DFT results

Compound  Space group  Functional  Result  experimental value
Bi2PTe3Br3  #157  DFT-HSE06  calculated minimum vertical gap between the valence and conduction bands 1.52 eV  -
TaHfAlO6  #14  DFT-HSE06  calculated minimum vertical gap between the valence and conduction bands 5.11 eV  -
Lu2Bi2Ti3O12  P21/c  r2SCAN+U  calculated minimum vertical gap between the valence and conduction bands 2.72 eV  -
TiCuGdLaO6  #1  r2SCAN+U  calculated minimum vertical gap between the valence and conduction bands 1.75 eV  -
CClF3  R3m  DFT-HSE06  calculated minimum vertical gap between the valence and conduction bands 8.77 eV  -
Al4ZnON4  #160  DFT-r2SCAN  calculated minimum vertical gap between the valence and conduction bands 1.97 eV  -
YIrH6  F-43m  DFT-HSE06  calculated minimum vertical gap between the valence and conduction bands 4.81 eV  -
Ca3Si8P14  #14  DFT-HSE06  calculated minimum vertical gap between the valence and conduction bands 1.94 eV; density ρ 2.52 g/cm^3; energy above the convex hull of competing phases -5 meV/atom  -
TaCu3Te4  #42  DFT-HSE06  calculated minimum vertical gap between the valence and conduction bands 1.97 eV  -
FrPbAt3  R-3c  DFT-HSE06  calculated minimum vertical gap between the valence and conduction bands 1.69 eV  -
CuGe2O5  #62  DFT-HSE06  calculated minimum vertical gap between the valence and conduction bands 4.33 eV; density ρ 3.98 g/cm^3; energy above the convex hull of competing phases -5 meV/atom  -
ordered ZnSe0.75S0.25  #215  r2SCANh  calculated minimum vertical gap between the valence and conduction bands 2.63 eV; calculated band gap in the presence of spin-orbit coupling 2.52 eV; density ρ 5.02 g/cm^3; energy above the convex hull of competing phases 8 meV/atom  -
SbOCl  P4/nmm  r2SCAN+rVV10  calculated minimum vertical gap between the valence and conduction bands 2.94 eV  -
BeMg3Se4  #121  DFT-HSE06  calculated minimum vertical gap between the valence and conduction bands 3.79 eV  -
ScRbS2  #194  DFT-HSE06  calculated minimum vertical gap between the valence and conduction bands 3.75 eV  -
BaSe2  #140  DFT-HSE06  calculated minimum vertical gap between the valence and conduction bands 2.35 eV  -
SiS2  #122  DFT-HSE06  calculated minimum vertical gap between the valence and conduction bands 4.01 eV; density ρ 1.14 g/cm^3; energy above the convex hull of competing phases 20 meV/atom  SiS2 (orthorhombic, Ibam): density 2.04 g/cm³
SnCu2PbCaTe4  #1  DFT-HSE06  calculated minimum vertical gap between the valence and conduction bands 0.45 eV  -
TaLuO4  #88  DFT-HSE06  calculated minimum vertical gap between the valence and conduction bands 6.14 eV; calculated band gap in the presence of spin-orbit coupling 6.02 eV  -
ScBiSe3  #11  DFT-HSE06  calculated minimum vertical gap between the valence and conduction bands 1.90 eV  -
ReCsO4  #36  PBE0  calculated minimum vertical gap between the valence and conduction bands 7.08 eV; density ρ 4.62 g/cm^3; energy above the convex hull of competing phases 8 meV/atom  ReCsO4 (orthorhombic H0_4, Pnma): density 4.99 g/cm³
BS  #194  HSE06+D3  calculated minimum vertical gap between the valence and conduction bands 3.92 eV; density ρ 2.69 g/cm^3; energy above the convex hull of competing phases 8 meV/atom  -
TlInPO4F  #33  DFT-HSE06  calculated minimum vertical gap between the valence and conduction bands 5.43 eV; density ρ 5.70 g/cm^3; energy above the convex hull of competing phases -32 meV/atom  -
ScTiB2O6  #13  DFT-HSE06  calculated minimum vertical gap between the valence and conduction bands 2.88 eV; density ρ 3.60 g/cm^3; energy above the convex hull of competing phases -7 meV/atom  -